DFT results

crystal  space group  theory  result
Rb2LaCeO4  P2/m, monoclinic  r2SCAN+U shifted to the HSE06 gap  index of refraction at 589 nm for light polarized perpendicular to the ab-plane 1.84; b-axis refractive index at 589 nm 1.91; refractive index along the a axis at 589 nm 1.91
Rb2YBiO4  P2/m, monoclinic  r2SCAN shifted to the HSE06 gap  index of refraction at 589 nm for light polarized perpendicular to the ab-plane 2.04; b-axis refractive index at 589 nm 2.15; refractive index along the a axis at 589 nm 2.18
PuSn2F8  C2/m  r2SCAN+rVV10 shifted to the HSE06 gap  refractive index at 589 nm for light polarized almost perpendicular to the bc plane 1.90; n(589 nm) at 5° from c 2.00; b-axis refractive index at 589 nm 2.12
U3O8(OH)2  P-1, triclinic  r2SCAN shifted to the HSE06 gap+SOC  refractive index n at 24° from [010] (λ = 589 nm) 1.96; refractive index for 589 nm light polarised at an angle of 48° to the a-axis 2.00; n(589 nm) at 40° from c 2.05
Na4LiCuF8  Cmmm, orthorhombic  r2SCAN shifted to the HSE06 gap  refractive index along the a axis at 589 nm 1.41; b-axis refractive index at 589 nm 1.41; refractive index along the c axis at 589 nm 1.44
BaLa7Mg5Nb3O24  Cm, monoclinic  r2SCAN shifted to the HSE06 gap  n(589 nm) at 43° from c 2.12; b-axis refractive index at 589 nm 2.13; refractive index for 589 nm light polarised at an angle of 32° to the a-axis 2.17
SrTeO3  Pnma  r2SCAN shifted to the HSE06 gap  refractive index along the a axis at 589 nm 1.84; b-axis refractive index at 589 nm 1.97; refractive index along the c axis at 589 nm 1.99
CsZnCrCl6  P312  r2SCAN+U+rVV10 shifted to the HSE06 gap  refractive index perpendicular to the c axis at 589 nm 1.78; refractive index along the c axis at 589 nm 1.76
C10H14N2O6  C2, monoclinic  r2SCAN+rVV10 shifted to the HSE06 gap  n(589 nm) at 37° from c 1.55; b-axis refractive index at 589 nm 1.72; refractive index for 589 nm light polarised at an angle of 14° to the a-axis 1.81
Ag2PdRuF8  P-1, triclinic  r2SCAN shifted to the HSE06 gap  refractive index for 589 nm light polarised at an angle of 42° to the a-axis 1.88; n(589 nm) at 12° from c 2.25; refractive index n at 43° from [010] (λ = 589 nm) 2.33
CaHg(SO4)2  P-3m1, trigonal  r2SCAN shifted to the HSE06 gap  refractive index perpendicular to the c axis at 589 nm 1.67; refractive index along the c axis at 589 nm 1.78
Na2ZnMnO4  P2/m  r2SCAN+U shifted to the HSE06 gap  n(589 nm) at 34° from c 2.00; b-axis refractive index at 589 nm 2.23; refractive index for 589 nm light polarised at an angle of 15° to the a-axis 2.29
NaPbBiS3  P21/m, monoclinic  r2SCAN+rVV10 shifted to the HSE06 gap  index of refraction at 589 nm almost perpendicular to the ab-plane 3.50; b-axis refractive index at 589 nm 3.70; refractive index for 589 nm light polarised at an angle of 4° to the a-axis 3.70
InGaThCl6  P-31c, trigonal  r2SCAN+rVV10 shifted to the HSE06 gap  refractive index perpendicular to the c axis at 589 nm 1.94; refractive index along the c axis at 589 nm 1.88
MgMnV2O6  Cm, monoclinic  r2SCAN+U shifted to the HSE06 gap  b-axis refractive index at 589 nm 2.05; index of refraction at 589 nm almost perpendicular to the ab-plane 2.38; refractive index for 589 nm light polarised at an angle of 6° to the a-axis 2.48
Cs2NaLi3Sb2  Pm  r2SCAN+rVV10 shifted to the HSE06 gap  b-axis refractive index at 589 nm 2.93; index of refraction at 589 nm almost perpendicular to the ab-plane 3.09; refractive index for 589 nm light polarised at an angle of 3° to the a-axis 3.38
Rb2TlBi  P21/m, monoclinic  r2SCAN shifted to the HSE06 gap+SOC  b-axis refractive index at 589 nm 2.68; n(589 nm) at 40° from c 1.96; refractive index for 589 nm light polarised at an angle of 20° to the a-axis 3.06
Li4PbPdO6  C2, monoclinic  r2SCAN shifted to the HSE06 gap  index of refraction at 589 nm almost perpendicular to the ab-plane 2.24; refractive index for 589 nm light polarised at an angle of 3° to the a-axis 2.34; b-axis refractive index at 589 nm 2.37
Cd2(CN2)F2  C2/m, monoclinic  r2SCAN shifted to the HSE06 gap  n(589 nm) at 21° from c 1.66; b-axis refractive index at 589 nm 1.68; refractive index for 589 nm light polarised at an angle of 19° to the a-axis 2.09
KCoZnH6  P312, trigonal  r2SCAN shifted to the HSE06 gap  refractive index perpendicular to the c axis at 589 nm 1.96; refractive index along the c axis at 589 nm 1.76
Rb6MnS4  P63mc  r2SCAN+rVV10 shifted to the HSE06 gap  refractive index perpendicular to the c axis at 589 nm 1.99; refractive index along the c axis at 589 nm 1.97
FrCuInF6  Imma, orthorhombic  r2SCAN shifted to the HSE06 gap  refractive index along the a axis at 589 nm 1.52; b-axis refractive index at 589 nm 1.47; refractive index along the c axis at 589 nm 1.48
CsSbPoO6  Imma, orthorhombic  r2SCAN shifted to the HSE06 gap  refractive index along the a axis at 589 nm 2.51; b-axis refractive index at 589 nm 2.37; refractive index along the c axis at 589 nm 2.45
Li3V(HPO4)(PO4)(OH)  C2/m, monoclinic  r2SCAN+U shifted to the HSE06 gap  n(589 nm) at 25° from c 1.63; b-axis refractive index at 589 nm 1.65; refractive index for 589 nm light polarised at an angle of 21° to the a-axis 1.67